Pd replacing Rh in K4RhO5 (#79) (1 in 4) was studied in r2SCAN (remark: doubtful: two programs disagree under PBEsol), where its total magnetization of the cell equals 11 Bohr magnetons.
Fe2Co2Al (R-3m) was studied in PBEsol, where its computed energy band gap equals 0.00 eV.
Pb replacing Zr in Zr2Ti3CrN6 (#2) (1 in 4) was studied in GAM, where its electronic density of states near the Fermi level (within about 0.4 eV) equals 0.442 states/eV per atom, its spin polarization near the Fermi level equals 2.04 %, its total magnetization of the cell equals 4.255 Bohr magnetons and its maximum atom-resolved spin moment equals 2.704 Bohr magnetons.
Within HSE06, the (001) face of Y4PdNi (#15) (7.7 Å film) is found to have a computed energy band gap of 0.00 eV.
Cl substituting for O in CuAl2O4 (Fd-3m) (12.5% Cl) was studied in r2SCAN, where its lattice parameter a equals 8.284 angstrom, its mean dopant-site bond length (CN = 4) equals 2.358 angstrom and its ΔV_atom/V_atom equals 7.850 %.
Within PBEsol, a (001) film of TiTaSn (about 7 Å thick, with Sb for the outermost Sn) is found to have an average nearest-neighbour interatomic distance of 2.796 angstrom, a distance between the outermost atomic planes of 4.467 angstrom and a shortest interatomic distance between a substituted site and the remainder of the film of 2.797 angstrom.
Zn replacing Ge (9-fold site) in Y5Ge3 (#69) (1 in 12) was studied in r2SCAN, where its lattice parameter a equals 10.93 angstrom, its unit cell dimension b equals 11.09 angstrom, its lattice constant c equals 13.29 angstrom, its mean dopant-site bond length (CN = 9) equals 2.998 angstrom and its ΔV_atom/V_atom equals -0.044 %.
The (10-10) face of MoCo5 (#189) (7.5 Å film) was studied in r2SCAN+rVV10, where its surface energy σ equals 2.99 J/m^2.